InZnAg in F-43m | GGA-PBEsol | calculated bandgap: 0.00 eV